{"compound": "am-Al2O3 with a surface OH concentration of 7.2 per nm²", "system": "I atom (bonded to Ti) of intact adsorbed TiI4, at a coverage of 0.90/nm²", "method": "r2SCAN+rVV10", "remark": "one small patch, and a learned potential made the glass; the surface is metastable, as it has a lower form; partly dissociated, with a bond stretched by over 18%; a bond of the surface opens", "r(I-Ti) [angstrom]": 2.74, "height above the topmost non-hydrogen atom of the adsorbate-free surface [angstrom]": 2.4}
{"compound": "pristine RuAl (110) facet", "system": "I atom (in I3Ti; bonded to Ti, and to Al and 2 Ru of the surface) of reacted TiI4 (split into I3Ti (on Al and Ru) and I (on Al and Ru)), at a coverage of 1.00/nm²", "method": "r2SCAN+rVV10", "remark": "other products may be lower", "r(I-Ti) [angstrom]": 3.18, "I–Al(surf) bond length [angstrom]": 2.80, "I–Ru(surf) bond length [angstrom]": 2.88, "height above the topmost non-hydrogen atom of the adsorbate-free surface [angstrom]": 2.4}
{"compound": "pristine NiAl (110) facet", "system": "I atom (bonded to Ti, and to Al of the surface; one of 2 alike) of intact adsorbed TiI4, at a coverage of 1.08/nm²", "method": "r2SCAN+rVV10", "remark": "at best metastable, as a reacted form is lower", "r(I-Ti) [angstrom]": 2.73, "I–Al(surf) bond length [angstrom]": 2.95, "height above the topmost non-hydrogen atom of the adsorbate-free surface [angstrom]": 3.0}